With transition-state theory on HSE06-D3(BJ)//r2SCAN+rVV10, we obtain for the reaction O-H* + HfCl4 → O-HfCl3* + HCl at a full inhibitor layer of aniline (bound by aniline + OH* → C6H6N* + H2O; 3.3 per nm²) on hydroxylated (0001) surface of hexagonal La<sub>2</sub>O<sub>3</sub> with 10.0 OH groups per nm² (1.20 nm² surface unit cell, gas-phase pressure of 10 Pa) (remark: not checked against measurements; from a constrained structure, not a true saddle; the slab has a lower form; the surface has many forms, and lower ones may exist; with estimated vibrations) a log₁₀ of the net reaction rate per surface site (s⁻¹) at 150 °C, side reactions ignored of -7.7, a log₁₀ of the net reaction rate per surface site (s⁻¹) at 250 °C, side reactions ignored of -6.0 and a log₁₀ of the net reaction rate per surface site (s⁻¹) at 350 °C, side reactions ignored of -4.9.

Calculations on the reaction MoO2Cl2 → MoO2Cl* + Cl* at a full inhibitor layer of butanethiol (bound by BuSH + OH* → C4H9S* + H2O; 3.8 per nm²) on hydroxylated monoclinic HfO<sub>2</sub>(-111) surface with 2.3 terminal and 2.3 bridging OH groups per nm² (1.31 nm² surface unit cell, gas-phase pressure of 10 Pa) with transition-state theory on optB88-vdW//r2SCAN+rVV10 (remark: not checked against measurements; from a constrained structure, not a true saddle; in the adsorbed product the ligand only bridges to the surface; the product can fall back, so it assumes a further step that takes 1 s; the top may be a constrained point on the way into the layer; the top of the way in, as none of the reaction's own was located; with estimated vibrations) yield a log₁₀ of the net reaction rate per surface site (s⁻¹) at 250 °C, side reactions ignored of -2.6, a log₁₀ of the net reaction rate per surface site (s⁻¹) at 400 °C, side reactions ignored of -5.0 and a log₁₀ of the net reaction rate per surface site (s⁻¹) at 550 °C, side reactions ignored of -6.4.

With optB88-vdW//r2SCAN+rVV10, we obtain for the reaction Ru(tmm)(CO)3 → Ru(tmm)(CO)2* + CO* (Ru(tmm)(CO)3 = tricarbonyl(trimethylenemethane)ruthenium) at a full inhibitor layer of diethyl disulfide (bound by Et2S2 → 2 C2H5S*; 2.8 per nm²), less one molecule per cell, on TiN(100) (clean surface) (in-plane cell area 1.78 nm²) (remark: not checked against measurements; other bonds change too) an E(adsorbed products) − E(separated reactants) of 0.58 eV.

Calculations on H2O adsorbed on a full inhibitor layer of octylphosphonic acid (bound by OctPO3H2 → PC8H18O3* + ½ H2; 5.4 per nm²) on bare W(110) (1.48 nm² cell) with r2SCAN+rVV10 (remark: this method missed its lab check on layers' densities and losses) yield an energy change on adsorption of the intact molecule (negative if bound) of -0.62 eV.

Calculations on the reaction O-[C3H9Si]* + HfCl4 → O-HfCl3* + [C3H9Si]Cl at a full inhibitor layer of (dimethylamino)trimethylsilane (bound by SiMe3(NMe2) + H* → SiC3H9* + C2H7N; 3.4 per nm²), less one molecule per cell, on amorphous InGaZnO<sub>4</sub> film surface with an areal OH density of 6.9/nm² (1.16 nm² surface unit cell, gas-phase pressure of 10 Pa) with transition-state theory on rev-vdW-DF2//r2SCAN+rVV10 (remark: not checked against measurements; one patch of a glass that a learned potential made; the slab has a lower form; with estimated vibrations) yield a log10(k/s⁻¹) from the adsorbed state at 250 °C of 0.3.

With transition-state theory on optB88-vdW//r2SCAN+rVV10, we obtain for the reaction RuO4 → RuO3* + O* at a full inhibitor layer of butanoic acid (bound by nPrCOOH → C4H7O2* + ½ H2; 6.3 per nm²), less one molecule per cell, on Ru (0001), bare (1.57 nm² surface unit cell, gas-phase pressure of 10 Pa) (remark: not checked against measurements; from a constrained structure, not a true saddle; the inhibitors move aside, over an unknown barrier; the rate leaves out the wait in a deeper state, so may be far too fast; the top may be a constrained point on the way into the layer; with estimated vibrations) a common logarithm of the rate coefficient for the reverse process (per second) at 250 °C of -27.8 and a base-10 logarithm of the reactive sticking coefficient, 250 °C of -3.1.

Calculations on the reaction C5H15N2Si* → CH3* + C4H12N2Si* at a full inhibitor layer of tris(dimethylamino)(methyl)silane (bound by SiMe(NMe2)3 → SiC5H15N2* + C2H6N*; 1.3 per nm²) on Mo (110), bare (in-plane cell area 1.54 nm²) with optB88-vdW//r2SCAN+rVV10 (remark: r2SCAN+rVV10 missed its lab check on layers' densities and losses; the products may lie far above their lowest places) yield a reaction energy to the adsorbed products of 0.41 eV.

With transition-state theory on r2SCAN+rVV10, we obtain for the reaction SiMe3(NMe2) → C5H14NSi* + H* (by C-H scission, on the surface's metal atoms; SiMe3(NMe2) = (dimethylamino)trimethylsilane) on bare TaN(100), cubic phase, distorted (1.54 nm² surface unit cell, gas-phase pressure of 10 Pa) (remark: this method missed its lab check on sticking probabilities; a structure isn't fully relaxed; the ideal slab's distortion is peculiar to this cell) an Arrhenius E<sub>a</sub> of the reaction from the adsorbed state at 250 °C of 0.59 eV, a log10 of the pre-exponential factor for the reaction from the adsorbed state in s⁻¹ at 250 °C of 12.4, a log10(k/s⁻¹) from the adsorbed state at 250 °C of 6.8, a common logarithm of the rate coefficient for the reverse process (per second) at 250 °C of -5.6 and a base-10 logarithm of the reactive sticking coefficient, 250 °C of -0.4.

With HSE06-D3(BJ)//r2SCAN+rVV10, we obtain for the reaction Ru(EtCp)2 → Ru(EtCp)* + EtCp* (Ru(EtCp)2 = bis(ethylcyclopentadienyl)ruthenium) on hydroxylated wurtzite ZnO(0001), with 5.6 bridging OH per nm² (1.08 nm² cell) (remark: r2SCAN+rVV10 missed its lab check on barriers; crowded by its periodic images; the polar slab has an unscreened field; the saddle covers only part of the step) a reaction barrier from the adsorbed state of 1.70 eV and an apparent activation energy relative to the separated reactants of 0.54 eV.

With transition-state theory on r2SCAN+rVV10, we obtain for the reaction Ru(EtCp)2 → Ru(EtCp)* + EtCp* (Ru(EtCp)2 = bis(ethylcyclopentadienyl)ruthenium) at a full inhibitor layer of 1,2-ethanedithiol (bound by ethanedithiol → C2H5S2* + ½ H2; 6.1 per nm²), less one molecule per cell, on Cu (111), bare (1.48 nm² surface unit cell, gas-phase pressure of 10 Pa) (remark: not checked against measurements; a surface atom is drawn up, over an unknown barrier; from a constrained structure, not a true saddle; the final products' energy is unknown; the reference layer relaxed to a lower form; with estimated vibrations) a log₁₀ of the net reaction rate per surface site (s⁻¹) at 150 °C, side reactions ignored of -33.6, a log₁₀ of the net reaction rate per surface site (s⁻¹) at 250 °C, side reactions ignored of -27.3 and a log₁₀ of the net reaction rate per surface site (s⁻¹) at 350 °C, side reactions ignored of -23.0.

With rev-vdW-DF2//r2SCAN+rVV10, we obtain for MoCl5 adsorbed on a full inhibitor layer of aniline (bound by aniline + OH* → C6H6N* + H2O; 3.6 per nm²), less one molecule per cell, on native oxide of Co metal (wurtzite CoO(0001) model, 5.7 bridging OH groups per nm²) (in-plane cell area 1.40 nm²) (remark: not checked against measurements; includes a rearrangement of the surface; the reference layer relaxed to a lower form; this method nearly closes the oxide's gap) an energy change on adsorption of the intact molecule (negative if bound) of -2.09 eV.

Calculations on the reaction O-H* + Ru(tmm)(CO)3 → O-Ru(CO)3(tmm·H)* (Ru(tmm)(CO)3 = tricarbonyl(trimethylenemethane)ruthenium) at a full inhibitor layer of bis(dimethylamino)dimethylsilane (bound by SiMe2(NMe2)2 + H* → SiC4H12N* + C2H7N; 1.9 per nm²), less one molecule per cell, on model Ru native oxide: disordered RuO<sub>2</sub> overlayer on Ru(0001), 3.8 OH per nm² (in-plane cell area 1.57 nm²) with r2SCAN+rVV10 (remark: not checked against measurements; from a constrained structure, not a true saddle; one patch of a glass that a learned potential made; the true top may be higher) yield an apparent activation energy relative to the separated reactants of 0.03 eV and an E<sub>TS</sub>(inhibited) − E<sub>TS</sub>(uninhibited), each at its best site of 0.12 eV.

Calculations on the reaction O-H* + MoCl5 → O-MoCl4* + HCl at a full inhibitor layer of benzoic acid (bound by PhCOOH + OH* → C7H5O2* + H2O; 4.5 per nm²) on amorphous Al2O3 with 7.2 OH per nm² (1.11 nm² cell, gas at 10 Pa) with transition-state theory on HSE06-D3(BJ)//r2SCAN+rVV10 (remark: not checked against measurements; from a constrained structure, not a true saddle; its electronic state is in doubt; one patch of a glass that a learned potential made; the final products' energy is unknown; the slab has a lower form; with estimated vibrations) yield a log₁₀ of the net reaction rate per surface site (s⁻¹) at 250 °C, side reactions ignored of -43.0, a log₁₀ of the net reaction rate per surface site (s⁻¹) at 400 °C, side reactions ignored of -34.0 and a log₁₀ of the net reaction rate per surface site (s⁻¹) at 550 °C, side reactions ignored of -28.2.

Calculations on the reaction MoOCl4 → MoOCl4(Cl)* (in which the surface's Si-Cl bond parts, with what it took from the surface in brackets) on alpha-cristobalite SiO<sub>2</sub>(101) with a surface Cl concentration of 4.9 atoms nm⁻² (1.63 nm² surface unit cell, gas-phase pressure of 10 Pa) with transition-state theory on optB88-vdW//r2SCAN+rVV10 (remark: r2SCAN+rVV10 missed its lab check on sticking probabilities; the product can fall back, so it assumes a further step that takes 1 s) yield a log₁₀ of the net reaction rate per surface site (s⁻¹) at 150 °C, side reactions ignored of -11.3, a log₁₀ of the net reaction rate per surface site (s⁻¹) at 250 °C, side reactions ignored of -10.8, a log₁₀ of the net reaction rate per surface site (s⁻¹) at 350 °C, side reactions ignored of -11.3 and a log₁₀ of the net reaction rate per surface site (s⁻¹) at 450 °C, side reactions ignored of -11.6.

Calculations on the reaction Mo(cht)(CO)2* + H2 → MoH(cht)(CO)2* + H* (with that H on an atom that held the fragment) on amorphous MoO3 with 4.1 OH per nm² (a model of molybdenum's native oxide), carrying the product of Mo(cht)(CO)3 → Mo(cht)(CO)2* + CO (in-plane cell area 1.46 nm²) with r2SCAN+rVV10 (remark: not checked against measurements; one patch of a glass that a learned potential made; the precursor's own reaction is doubtful; the reference surface relaxed to a lower form; the surface rearranged as it relaxed) yield an E(adsorbed products) − E(separated reactants) of -0.19 eV.

Calculations on bis(ethylbenzene)molybdenum adsorbed on 4H-SiC(0001), with one H on each top Si atom (0.98 nm² cell, gas at 10 Pa) with transition-state theory on optB88-vdW//r2SCAN+rVV10 (remark: not checked against measurements; a structure isn't fully relaxed; crowded by its periodic images; on the hexagonally stacked one of this polytype's two terraces) yield a log10 of the fractional coverage of physisorbed or chemisorbed intact molecules in equilibrium with the gas at 250 °C, not counting reactions of -4.7.

Calculations on the reaction MoO2Br* + H2 → (MoO2Br·H2)* (with its H-H bond parted) on amorphous WO<sub>3</sub> with 4.1 OH per nm² (a model of tungsten's native oxide) on which MoO<sub>2</sub>Br<sub>2</sub> has reacted with a surface O-H* to give O-MoO<sub>2</sub>Br* and HBr (in-plane cell area 1.46 nm²) with HSE06-D3(BJ)//r2SCAN+rVV10 (remark: not checked against measurements; a spin crossing wasn't calculated; one patch of a glass that a learned potential made; the path was followed in a higher electronic state) yield a reaction barrier from the adsorbed state of 1.84 eV and an apparent activation energy relative to the separated reactants of 1.69 eV.

Calculations on the reaction Hf(NMe2)4 → C8H23HfN4* + H* (by C-H scission; Hf(NMe2)4 = tetrakis(dimethylamido)hafnium) at a full inhibitor layer of aniline (bound by aniline → C6H6N* + ½ H2; 3.0 per nm²), less one molecule per cell, on Rh (111), bare (0.99 nm² surface unit cell, gas-phase pressure of 10 Pa) with transition-state theory on optB88-vdW//r2SCAN+rVV10 (remark: not checked against measurements; assumes that the H is carried off; its electronic state is in doubt; r2SCAN+rVV10's magnetism here may be an artefact; with estimated vibrations) yield a log₁₀ of the net reaction rate per surface site (s⁻¹) at 150 °C, side reactions ignored of 4.1, a log₁₀ of the net reaction rate per surface site (s⁻¹) at 250 °C, side reactions ignored of 3.9 and a log₁₀ of the net reaction rate per surface site (s⁻¹) at 350 °C, side reactions ignored of 2.7.

Calculations on (1,3-cyclohexadiene)(methylcyclopentadienyl)iridium adsorbed on a-Si<sub>3</sub>N<sub>4</sub> with 4.3 NH<sub>2</sub>/nm² and 4.3 NH/nm² (1.16 nm² surface unit cell, gas-phase pressure of 10 Pa) with transition-state theory on ωB97M-V//r2SCAN+rVV10 (remark: not checked against measurements; one patch of a glass that a learned potential made; the slab has a lower form) yield a log10 of the fractional coverage of physisorbed or chemisorbed intact molecules in equilibrium with the gas at 250 °C, not counting reactions of -4.8.

With transition-state theory on optB88-vdW//r2SCAN+rVV10, we obtain for the reaction [C4H9O3P]H* + MoCl5 → [C4H9O3P]MoCl4* + HCl at a full inhibitor layer of butylphosphonic acid (bound by BuPO3H2 → PC4H10O3* + ½ H2; 5.4 per nm²), less one molecule per cell, on Co (0001), bare (1.47 nm² surface unit cell, gas-phase pressure of 10 Pa) (remark: not checked against measurements; an upper limit; each molecule is taken to wait as the bound ion; from a constrained structure, not a true saddle; the adsorbed precursor is ionized, so this holds only at about one per cell; the top may be a constrained point on the way into the layer; with estimated vibrations) a log10(k/s⁻¹) from the adsorbed state at 400 °C of 0.2.

With transition-state theory on optB88-vdW//r2SCAN+rVV10, we obtain for the reaction O-H* + Ru(tmm)(CO)3 → O-Ru(CO)3(tmm·H)* (Ru(tmm)(CO)3 = tricarbonyl(trimethylenemethane)ruthenium) at a full inhibitor layer of (dimethylamino)trimethylsilane (bound by SiMe3(NMe2) + H* → SiC3H9* + C2H7N; 2.3 per nm²) on hydroxylated rutile SnO<sub>2</sub> (110) slab with 4.7 terminal OH/nm² and 4.7 bridging OH/nm² (1.29 nm² surface unit cell, gas-phase pressure of 10 Pa) (remark: not checked against measurements; from a constrained structure, not a true saddle; other bonds change too; sensitive to the slab's thickness; the final products' energy is unknown; with estimated vibrations) a log₁₀ of the net reaction rate per surface site (s⁻¹) at 150 °C, side reactions ignored of -36.8, a log₁₀ of the net reaction rate per surface site (s⁻¹) at 250 °C, side reactions ignored of -29.9 and a log₁₀ of the net reaction rate per surface site (s⁻¹) at 350 °C, side reactions ignored of -25.2.

Calculations on the reaction [C4H9S]* + MoO2Cl2 → Cl* + [C4H9S]MoO2Cl at a full inhibitor layer of butanethiol (bound by BuSH → C4H9S* + ½ H2; 6.5 per nm²), less one molecule per cell, on bare NiAl(110) (0.92 nm² cell, gas at 10 Pa) with transition-state theory on rev-vdW-DF2//r2SCAN+rVV10 (remark: not checked against measurements; from a constrained structure, not a true saddle; the adsorbed precursor is ionized, so this holds only at about one per cell; the products lie above the transition state; the reference layer relaxed to a lower form; the top may be a constrained point on the way into the layer; with estimated vibrations) yield an Arrhenius E<sub>a</sub> of the reaction from the adsorbed state at 400 °C of 0.30 eV and a log10(k/s⁻¹) from the adsorbed state at 400 °C of 9.3.

Calculations on the reaction Ge-H* + Hf(NMe2)4 → Ge-Hf(NMe2)3* + HNMe2 (Hf(NMe2)4 = tetrakis(dimethylamido)hafnium) on Si<sub>0.5</sub>Ge<sub>0.5</sub>(100):OH,H with OH on Si and H on Ge in each dimer, alternating sides along the row (in-plane cell area 1.22 nm²) with rev-vdW-DF2//r2SCAN+rVV10 (remark: r2SCAN+rVV10 missed its lab check on barriers; one random arrangement of the alloy) yield a reaction barrier from the adsorbed state of 0.46 eV and an apparent activation energy relative to the separated reactants of -0.45 eV.

Calculations on the reaction HfCl4 → HfCl3* + Cl* at a full inhibitor layer of bis(dimethylamino)dimethylsilane (bound by SiMe2(NMe2)2 + H* → SiC4H12N* + C2H7N; 1.4 per nm²), less one molecule per cell, on Cu<sub>2</sub>O(100) with 5.6×10¹⁴ cm⁻² bridging OH (copper native oxide model) (1.43 nm² surface unit cell, gas-phase pressure of 10 Pa) with transition-state theory on HSE06-D3(BJ)//r2SCAN+rVV10 (remark: not checked against measurements; from a constrained structure, not a true saddle; in the adsorbed product the ligand only bridges to the surface; no saddle was found; the product can fall back, so it assumes a further step that takes 1 s; with estimated vibrations) yield a log₁₀ of the net reaction rate per surface site (s⁻¹) at 150 °C, side reactions ignored of -2.2, a log₁₀ of the net reaction rate per surface site (s⁻¹) at 250 °C, side reactions ignored of -1.7 and a log₁₀ of the net reaction rate per surface site (s⁻¹) at 350 °C, side reactions ignored of -1.3.

With transition-state theory on optB88-vdW//r2SCAN+rVV10, we obtain for MoCl5 adsorbed on a full inhibitor layer of butylphosphonic acid (bound by BuPO3H2 → PC4H10O3* + ½ H2; 4.8 per nm²) on Pt (111), bare (in-plane cell area 1.67 nm²) (remark: not checked against measurements; with estimated vibrations) an Arrhenius E<sub>a</sub> for molecular desorption at 400 °C of 0.98 eV, a lg(k<sub>des</sub>/s⁻¹), molecular desorption, T = 250 °C of 8.7, a lg(k<sub>des</sub>/s⁻¹), molecular desorption, T = 400 °C of 10.9 and a lg(k<sub>des</sub>/s⁻¹), molecular desorption, T = 550 °C of 12.2.

Calculations on the reaction MoO2(acac)* + H2 → MoHO2* + Hacac on amorphous Ta<sub>2</sub>O<sub>5</sub> with adsorbed O-MoO<sub>2</sub>(acac)* (OH density 4.7 per nm²) from the reaction of MoO<sub>2</sub>(acac)2 with O-H* that releases acetylacetone (1.27 nm² surface unit cell, gas-phase pressure of 10 Pa) with transition-state theory on rev-vdW-DF2//r2SCAN+rVV10 (remark: not checked against measurements; one patch of a glass that a learned potential made; the precursor's own reaction is doubtful; the reference surface relaxed to a lower form; the slab has a lower form) yield an Arrhenius E<sub>a</sub> of the reaction from the adsorbed state at 250 °C of 1.32 eV, a log10(k/s⁻¹) from the adsorbed state at 250 °C of -1.5, a common logarithm of the rate coefficient for the reverse process (per second) at 250 °C of 4.4, an Arrhenius activation energy for desorption of the gaseous product at 250 °C of 1.28 eV, a log10 k in s⁻¹ for the product desorption step at 250 °C of 6.9 and a base-10 logarithm of the reactive sticking coefficient, 250 °C of -14.7.

With rev-vdW-DF2//r2SCAN+rVV10, we obtain for the reaction MoCl5 → MoCl4* + Cl* on CoSi<sub>2</sub>(111) terminating in a Si-Co-Si sandwich layer, without adsorbates (in-plane cell area 1.10 nm²) (remark: r2SCAN+rVV10 missed its lab check on barriers; a lower, reacted state exists) a reaction barrier from the adsorbed state of 0.06 eV.

Calculations on bis(ethylcyclopentadienyl)ruthenium adsorbed on a full inhibitor layer of butanethiol (bound by BuSH + NH2* → C4H9S* + NH3; 3.4 per nm²) on Si(100)-(2×1), with one NH2 and one H on each dimer, and every NH2 on the same side of the row (1.18 nm² cell) with r2SCAN+rVV10 (remark: not checked against measurements) yield an energy change on adsorption of the intact molecule (negative if bound) of -0.69 eV.